{"formula": "Pb2WO5 (lead tungsten oxide)", "sg": "C2/m", "xc": "DFT (r2SCAN)", "electronic permittivity by r2SCAN": 4.20}
{"formula": "BaLu2O4 (barium lutetium oxide)", "sg": "Pnma", "xc": "DFT (r2SCAN)", "electronic permittivity by r2SCAN": 4.10}
{"formula": "CdZnAlSbTe2", "sg": "Cm", "xc": "DFT (r2SCAN)", "electronic permittivity by r2SCAN": 8.62}
{"formula": "SrZnAs2O7", "sg": "P21/c", "xc": "DFT (r2SCAN)", "electronic permittivity by r2SCAN": 3.07}
{"formula": "Ga2AlN3", "sg": "Imm2", "xc": "DFT (r2SCAN)", "electronic permittivity by r2SCAN": 5.01}
{"formula": "Li2ZrWO6", "sg": "R3", "xc": "DFT (r2SCAN)", "electronic permittivity by r2SCAN": 4.76}
{"formula": "CuAlSeS", "sg": "I212121", "xc": "DFT (r2SCAN)", "electronic permittivity by r2SCAN": 6.48}
{"formula": "Cu2MgGeSe4", "sg": "Pmn21", "xc": "DFT (r2SCAN)", "electronic permittivity by r2SCAN": 8.76}
{"formula": "MgCd2ZnTe4", "sg": "I-4", "xc": "DFT (r2SCAN)", "electronic permittivity by r2SCAN": 6.80}
{"formula": "BiCdO2Br", "sg": "I4mm", "xc": "DFT (r2SCAN)", "electronic permittivity by r2SCAN": 5.27}
{"formula": "langbeinite-type K2Mg2Be3F12", "xc": "DFT (r2SCAN)", "electronic permittivity by r2SCAN": 1.86}
{"formula": "BaC4O4 (barium squarate)", "sg": "I4/mcm", "xc": "DFT (r2SCAN)", "electronic permittivity by r2SCAN": 3.16}
{"formula": "MgCdS2 (magnesium cadmium sulfide)", "sg": "P-4m2", "xc": "DFT (r2SCAN)", "electronic permittivity by r2SCAN": 4.52}
{"formula": "wurtz-stannite Ag2HgGeS4", "xc": "DFT (r2SCAN)", "electronic permittivity by r2SCAN": 7.38}
{"formula": "CdMoTeO6 (cadmium telluromolybdate)", "sg": "P-421m", "xc": "DFT (r2SCAN)", "electronic permittivity by r2SCAN": 4.46}
{"formula": "CaBe2N2 (calcium beryllium nitride)", "sg": "I4/mcm", "xc": "DFT (r2SCAN)", "electronic permittivity by r2SCAN": 4.77}
{"formula": "ScInF6", "sg": "R-3", "xc": "DFT (r2SCAN)", "electronic permittivity by r2SCAN": 2.17}
{"formula": "PbZrO3 (lead zirconate)", "sg": "Amm2", "xc": "DFT (r2SCAN)", "electronic permittivity by r2SCAN": 5.49, "experiment": "PbZrO3 (Pbam): electronic permittivity = 4.8"}
{"formula": "In2TeSe", "sg": "R3m", "xc": "DFT (r2SCAN)", "electronic permittivity by r2SCAN": 8.19}
{"formula": "Ag4TeSe2", "sg": "C2/m", "xc": "DFT (r2SCAN)", "electronic permittivity by r2SCAN": 15.34}
{"formula": "ZnAlON", "sg": "Pna21", "xc": "DFT (r2SCAN)", "electronic permittivity by r2SCAN": 4.18}
{"formula": "2H-YCuO2", "xc": "DFT (r2SCAN)", "electronic permittivity by r2SCAN": 4.64}
{"formula": "BaWN3", "sg": "P21/c", "xc": "DFT (r2SCAN)", "electronic permittivity by r2SCAN": 7.25}
{"formula": "Ba4Ta2O9 (barium tantalum oxide)", "sg": "P63/m", "xc": "DFT (r2SCAN)", "electronic permittivity by r2SCAN": 3.63}